According to AM05+SOC, NbCu2 in P6/mmm has a DOS near E_F (about ±0.2 eV) of 0.320 states/eV per atom and an average v_F of 5.049 10⁵ m/s.
At the MN15 level, 4H-ZnS in P63mc shows a theoretical VBM–CBM gap of 4.91 eV. When ZnS (P63mc) is measured, the band gap is 3.85 eV (4H).
According to HSEsol, Mg2La2Pd in I4/mmm has a theoretical VBM–CBM gap of 0.00 eV.
At the GGA-PBEsol level, TaRh2B4 in Immm (-1.5% uniaxial strain along [001]) shows a volume of 9.3 Å³/atom.
At the GGA-PBEsol level, TiIrPt2 in P4/mmm shows a DOS near E_F (about ±0.2 eV) of 0.557 states/eV per atom, an average v_F of 4.122 10⁵ m/s, a Hill-averaged shear modulus G_H of 157.6 GPa, a VRH Young's modulus of 400.1 GPa, a stiffness matrix element C11 of 447.8 GPa and a stiffness matrix element C12 of 209.7 GPa.
At the SevenNet-l3i5 (machine-learned potential) level, CuSiAsSe in R3m shows an incompressibility of 56 GPa.
At the HSE06 level, Cs5H3F2 in C2/m (remark: doubtful) shows a directionally averaged hole effective mass (harmonic mean) of 1.909 m₀.
According to GGA-PBEsol, Zr3C2 in C2/m has a Debye temperature from elastic wave velocities of 552.4 K.
At the GGA-PBEsol level, Ta2CrIr in P4/mmm (at a pressure of 8 GPa) (remark: without LO-TO splitting) shows a highest-frequency Γ mode without LO–TO splitting of 284 cm-1.
According to PET-OMAD-S+D3(BJ) (machine-learned potential), Ga2AlNP2 in I-4m2 (+3% uniaxial strain along [001]) has a volume of 16.7 Å³/atom.
According to HSE06, hexagonal GaN (+1.2% strain applied along the [1-100] axis) has a theoretical VBM–CBM gap of 3.12 eV. In experiments on unstrained GaN (2H, P63mc), the band gap is 3.4 eV.
At the r²SCAN level, TiAg2In in P4mm shows an electron-phonon resistivity at 300 K of 22.0 μΩ cm.
According to SevenNet-l3i5+D3(BJ) (machine-learned potential), Be4Br6ICl in P1 has a Hill-averaged shear modulus G_H of 5.93 GPa, a VRH Young's modulus of 15.14 GPa, a frequency of the highest optical mode at Γ in the computed cell of 600.0 cm-1, a formation energy referenced to the Cm phases of Be2Br3I and Be2Br3Cl of 3.312 meV/atom and a Hill-averaged Poisson ratio of 0.276.
At the HSE06 level, Tl2PbI4 in C2/m shows a mean nearest-neighbour (NN) distance of thallium for a coordination number of 8 of 3.679 angstrom.
At the Stillinger-Weber (force field) level, HgCdSe2 in R3m shows a wavenumber of the lowest-lying optical phonon at the Brillouin zone centre (negative if imaginary) of 36.59 cm-1.
According to GGA-PBEsol, CsCuC2 in P42/mmc (+1.5% uniaxial strain along [110], other dimensions held) has a wavenumber of the lowest-lying optical phonon at the Brillouin zone centre (negative if imaginary) of 28.49 cm-1, a direction-averaged optical dielectric constant of 3.713 and a static refractive index n(0) averaged over directions of 1.927.
According to PET-MAD-S 1.6 (machine-learned potential), BaSrF2 in R-3m has a stiffness matrix element C44 of 18.14 GPa, a Hill-averaged Poisson ratio of 0.265, a v_L (polycrystal) of 4.007 km/s, an isotropic aggregate V_S of 2.264 km/s and a Debye temperature from elastic wave velocities of 245.7 K.
At the LDA level, Nb3Te2 in I4/mmm shows a DOS near E_F (about ±0.2 eV) of 0.512 states/eV per atom.
According to HSE06, Al2Cu2S2TeSe in Cm has a ⟨d⟩ from the Al site to its 9 NNs of 2.826 angstrom.
At the BEEF-vdW level, PtSeS in P2/m (remark: doubtful: it relaxed to a cell whose proportions differ from the given one's by over 8%) shows a formation energy per atom of -0.35 eV per atom.
At the r²SCAN0 level, CsAgS in P63/mmc shows a theoretical VBM–CBM gap of 2.44 eV.
According to optB88-vdW, C40 VSi2 in P6222 has a DOS near E_F (about ±0.2 eV) of 0.580 states/eV per atom.
According to r²SCAN, TeO3 in R-3c (-4.5% biaxial strain in the (11-20) plane) (remark: without LO-TO splitting) has a highest-frequency Γ mode without LO–TO splitting of 901 cm-1.
According to HSE06, In3GaP3As in Cm ((001) plane strained biaxially by +2.4%) has a volume of 25.6 Å³/atom.
According to HSE06, Ag2AlGaS2Te2 in P1 has a theoretical VBM–CBM gap of 1.98 eV.
According to optB86b-vdW, Nb5Mo3 in P4/mmm has a DOS near E_F (about ±0.2 eV) of 0.811 states/eV per atom.
According to N12, CuAu3I4 in P-43m has a Hill-averaged shear modulus G_H of 8.41 GPa, a VRH Young's modulus of 23.50 GPa, a frequency of the highest optical mode at Γ in the computed cell of 118.8 cm-1, a formation energy referenced to the F-43m phases of CuI and AuI of 5.478 meV/atom, a Hill-averaged Poisson ratio of 0.397 and a v_L (polycrystal) of 2.546 km/s.
According to MACE-MPA-0 (machine-learned potential), TiMoSb in I4mm has a formation energy per atom of -0.20 eV per atom.
At the r²SCAN level, Ga2NAs in P3m1 shows a cell length a of 3.598 angstrom, a c-axis lattice parameter of 11.89 angstrom, a mass per unit volume of 5.692 g/cm^3, a ⟨d_NN⟩ of 2.112 angstrom, a distance from nitrogen to the closest atom in its first coordination shell of 1.939 angstrom and a maximum distance from N to its first-shell neighbors of 2.139 angstrom.
According to vdW-DF-cx, Ga3AlN4 in R3m has a volume of 11.4 Å³/atom.
According to PBEsol+SOC, Si3Ge2Sn in P3m1 (-2.4% strain applied along the [0001] axis) has a DOS near E_F (about ±0.2 eV) of 0.078 states/eV per atom.
At the vdW-DF3-opt1 level, Sr2AuAs in R3m shows a theoretical VBM–CBM gap of 0.20 eV.